Calculated properties

Compound, System, Functional, Remark, Standard potential E° vs. SHE [V]
aqueous half-reaction [Pd(OH)2(H2O)4]²⁺ + 2 e⁻ ⇌ [Pd(OH)2(H2O)2] + 2 H2O, -, PBE0-D3(BJ)/SMD//B3LYP-D4 with no outer waters and a literature proton hydration energy, the same calculation in ωB97M-V/SMD missed its lab check; the method's mean absolute error on like measurements is 0.38 V, 1.68
the aqueous half-reaction [Fe(NH3)5(H2O)]³⁺ + e⁻ ⇌ [Fe(NH3)5(H2O)]²⁺, -, LC-ωPBE-D3(BJ)/SMD//B3LYP-D4 with no outer waters and a literature proton hydration energy, the same calculation in ωB97M-V/SMD missed its lab check; the method's mean absolute error on like measurements is 0.44 V, 1.02
aqueous half-reaction [Au(OH)(H2O)3]²⁺ + 2 e⁻ ⇌ [Au(OH)(H2O)] + 2 H2O, -, ωB97M-V/SMD//B3LYP-D4 with 12 explicit outer waters, the method's mean absolute error on like measurements is 0.19 V, 1.25
aqueous half-reaction [Mn(H2O)6]³⁺ + e⁻ ⇌ [Mn(H2O)6]²⁺, -, r2SCAN-D4/SMD//B3LYP-D4 with 12 explicit outer waters, the method's mean absolute error on like measurements is 0.30 V, 0.96
aqueous half-reaction [MnF(H2O)5]²⁺ + e⁻ ⇌ [MnF(H2O)5]⁺, -, r2SCAN-D4/SMD//B3LYP-D4 with no outer waters and a literature proton hydration energy, the same calculation in ωB97M-V/SMD missed its lab check; the method's mean absolute error on like measurements is 0.26 V, 1.00
the aqueous half-reaction [Cu(H3SiO4)(H2O)5]⁺ + e⁻ ⇌ [Cu(H3SiO4)(H2O)] + 4 H2O, "ligand, in any protonation state: silicate", r2SCAN-D4/SMD//B3LYP-D4 with no outer waters and a literature proton hydration energy, the same calculation in ωB97M-V/SMD missed its lab check; the method's mean absolute error on like measurements is 0.26 V, 0.27
aqueous half-reaction [MoF2(OH)2(H2O)2] + e⁻ ⇌ [MoF2(OH)2(H2O)2]⁻, -, ωB97M-V/SMD//B3LYP-D4 with 12 explicit outer waters, the method's mean absolute error on like measurements is 0.19 V, -0.29
aqueous half-reaction [RuO2F(OH)2]⁻ + H2O + 2 H⁺ + 2 e⁻ ⇌ [RuF(OH)4(H2O)]⁻, -, PBE0-D3(BJ)/SMD//B3LYP-D4 with no outer waters, "the same calculation in ωB97M-V/SMD missed its lab check; the method's mean absolute error on like measurements is 0.38 V; a closed shell was kept, though an open one is lower", 0.98
aqueous half-reaction [Cu(OH)2(H2O)3] + H⁺ + e⁻ ⇌ [Cu(OH)(H2O)] + 3 H2O, -, ωB97M-V/C-PCM//B3LYP-D4 with no outer waters, the same calculation in ωB97M-V/SMD missed its lab check, 1.04
1e⁻/1H⁺ reduction of [VOCl₂(H₂O)₃]⁺(aq) to [VCl₂(OH)(H₂O)₃]⁺(aq), -, PBE0-D3(BJ)/SMD//B3LYP-D4 with no outer waters, the same calculation in ωB97M-V/SMD missed its lab check; the method's mean absolute error on like measurements is 0.38 V, 1.06
aqueous half-reaction [MoOF(OH)3]⁻ + H2O + H⁺ + e⁻ ⇌ [MoF(OH)4(H2O)]⁻, -, r2SCAN-D4/SMD//B3LYP-D4 with no outer waters, the same calculation in ωB97M-V/SMD missed its lab check; the method's mean absolute error on like measurements is 0.26 V, -1.02
aqueous half-reaction [VO2Cl2(OH)]²⁻ + H⁺ + e⁻ ⇌ [VOCl2(OH)2]²⁻, -, PBE0-D3(BJ)/SMD//B3LYP-D4 with 12 explicit outer waters, the method's mean absolute error on like measurements is 0.19 V, 0.97
the aqueous half-reaction [VOCl(OH)(H2O)2] + e⁻ ⇌ [VCl(OH)3(H2O)]⁻, -, PBE0-D3(BJ)/SMD//B3LYP-D4 with no outer waters and a literature proton hydration energy, the same calculation in ωB97M-V/SMD missed its lab check; the method's mean absolute error on like measurements is 0.38 V, -0.03
the aqueous half-reaction [Co(H3SiO4)(H2O)5]²⁺ + e⁻ ⇌ [Co(H3SiO4)(H2O)5]⁺, "ligand, in any protonation state: silicate", ωB97M-V/SMD//B3LYP-D4 with 12 explicit outer waters, the method's mean absolute error on like measurements is 0.19 V, 1.69
aqueous half-reaction [Cu(OH)(H2O)5]⁺ + e⁻ ⇌ [Cu(OH)(H2O)] + 4 H2O, -, r2SCAN-D4/SMD//B3LYP-D4 with no outer waters and a literature proton hydration energy, the same calculation in ωB97M-V/SMD missed its lab check; the method's mean absolute error on like measurements is 0.26 V, 0.18
the aqueous half-reaction [Ru(NH3)(H2O)5]⁴⁺ + e⁻ ⇌ [Ru(NH3)(H2O)5]³⁺, -, ωB97M-V/C-PCM//B3LYP-D4 with no outer waters and a literature proton hydration energy, the same calculation in ωB97M-V/SMD missed its lab check, 4.10
aqueous half-reaction [Sn(OH)4(H2O)2] + 2 H⁺ + 2 e⁻ ⇌ [Sn(OH)2(H2O)] + 3 H2O, -, r2SCAN-D4/SMD//B3LYP-D4 with 12 explicit outer waters, the method's mean absolute error on like measurements is 0.30 V, 0.00
aqueous half-reaction [MoOF4(OH)]⁻ + e⁻ ⇌ [MoOF4(OH)]²⁻, -, r2SCAN-D4/SMD//B3LYP-D4 with no outer waters and a literature proton hydration energy, the same calculation in ωB97M-V/SMD missed its lab check; the method's mean absolute error on like measurements is 0.26 V, -0.21
aqueous half-reaction [MoOF5]⁻ + e⁻ ⇌ [MoOF5]²⁻, -, ωB97M-V/C-PCM//B3LYP-D4 with no outer waters and a literature proton hydration energy, the same calculation in ωB97M-V/SMD missed its lab check, 0.81
aqueous half-reaction [AsO2(OH)2]⁻ + 2 H⁺ + 2 e⁻ ⇌ [AsO(OH)2]⁻ + H2O, -, r2SCAN-D4/SMD//B3LYP-D4 with 12 explicit outer waters, the method's mean absolute error on like measurements is 0.30 V, 0.21
aqueous half-reaction [MoOF3(HF)(H2O)] + H⁺ + e⁻ ⇌ [MoF4(H2O)2], -, r2SCAN-D4/SMD//B3LYP-D4 with no outer waters, the same calculation in ωB97M-V/SMD missed its lab check; the method's mean absolute error on like measurements is 0.26 V; a structure keeps a stray imaginary mode, 0.02
aqueous half-reaction [CrO3F]⁻ + 2 H2O + 3 H⁺ + 3 e⁻ ⇌ [CrF(OH)3(H2O)2]⁻, -, r2SCAN-D4/SMD//B3LYP-D4 with 12 explicit outer waters, the method's mean absolute error on like measurements is 0.30 V, 0.83
aqueous half-reaction [WO(OH)(H2O)4]²⁺ + H⁺ + e⁻ ⇌ [W(OH)2(H2O)4]²⁺, -, ωB97M-V/C-PCM//B3LYP-D4 with no outer waters, the same calculation in ωB97M-V/SMD missed its lab check, -0.28
aqueous half-reaction [Cr(OH)2(H2O)4]⁺ + H⁺ + e⁻ ⇌ [Cr(OH)(H2O)4]⁺ + H2O, -, r2SCAN-D4/SMD//B3LYP-D4 with no outer waters, the same calculation in ωB97M-V/SMD missed its lab check; the method's mean absolute error on like measurements is 0.26 V, -0.64
aqueous half-reaction [PtCl3(OH)3]²⁻ + 2 H⁺ + 2 e⁻ ⇌ [PtCl3(OH)]²⁻ + 2 H2O, -, ωB97M-V/SMD//B3LYP-D4 with no outer waters, this method missed its lab check; the method's mean absolute error on like measurements is 0.49 V, 1.16
aqueous half-reaction [MoO3Cl]⁻ + 2 H2O + H⁺ + e⁻ ⇌ [MoOCl(OH)3(H2O)]⁻, -, PBE0-D3(BJ)/SMD//B3LYP-D4 with 12 explicit outer waters, the method's mean absolute error on like measurements is 0.19 V, 0.09
aqueous half-reaction [Pd(OH)6]²⁻ + 2 H⁺ + 2 e⁻ ⇌ [Pd(OH)4]²⁻ + 2 H2O, -, PBE0-D3(BJ)/SMD//B3LYP-D4 with 12 explicit outer waters, the method's mean absolute error on like measurements is 0.19 V, 1.33
aqueous half-reaction [MoO3F(H2O)]⁻ + H2O + e⁻ ⇌ [MoOF(OH)4]²⁻, -, ωB97M-V/C-PCM//B3LYP-D4 with no outer waters and a literature proton hydration energy, the same calculation in ωB97M-V/SMD missed its lab check, -0.87
aqueous half-reaction [MoOCl2(OH)2(H2O)]⁻ + e⁻ ⇌ [MoCl2(OH)4]²⁻, -, PBE0-D3(BJ)/SMD//B3LYP-D4 with no outer waters and a literature proton hydration energy, the same calculation in ωB97M-V/SMD missed its lab check; the method's mean absolute error on like measurements is 0.38 V, -0.94
aqueous half-reaction [CeF2(H2O)6]²⁺ + e⁻ ⇌ [CeF2(H2O)6]⁺, -, LC-ωPBE-D3(BJ)/SMD//B3LYP-D4 with no outer waters and a literature proton hydration energy, the same calculation in ωB97M-V/SMD missed its lab check; the method's mean absolute error on like measurements is 0.44 V, 1.88
2-electron reduction of [Ge(OH)₃(H₂O)₂]⁺ to [Ge(OH)₃]⁻ and 2 H₂O in aqueous solution, -, PBE0-D3(BJ)/SMD//B3LYP-D4 with 12 explicit outer waters, the method's mean absolute error on like measurements is 0.19 V, -0.40
2-electron reduction of [SnCl₃(H₂O)₃]⁺ to [SnCl₃]⁻ and 3 H₂O in aqueous solution, -, DLPNO-CCSD(T)/CBS//B3LYP-D4 plus ωB97M-V/SMD solvation with no outer waters and a literature proton hydration energy, the same calculation in ωB97M-V/SMD missed its lab check; the method's mean absolute error on like measurements is 0.29 V, 0.61